Computed values

Si(100)-2×1 fully covered by H-Si-Si-H dimers, recoil ejection of SiH from the surface, kick 25° from the outward normal at a random open azimuth to the group SiH as a whole, which has 3 Si-Si bonds to the surface and whose Si lies 1.39 Å below the highest atom, 1.18 nm² cell at 0 K, one trajectory after a recoil of 9.44 eV
functional: r2SCAN molecular dynamics
force pulling the SiH back (at 124.85 fs): 0.37 eV/Å
force pulling the SiH back (at 175.49 fs): 0.20 eV/Å
force pulling the SiH back (at 232.69 fs): -0.14 eV/Å